{"formula": "2H-phase MoSe2 (P63/mmc) with 1% I-for-Se substitution (dopant concentration 3.2×10²⁰ cm⁻³)", "case": "bulk layered crystal, periodic array of neutral dopants, at the undoped r2SCAN+rVV10 lattice, no spin-orbit coupling", "xc": "r²SCAN on r²SCAN+rVV10 geometries", "remark": "not checked against measurements", "I character at the bottom of the conduction band [%]": 2.4, "exchange splitting of the conduction band minimum (minority minus majority spin) [eV]": 0.017}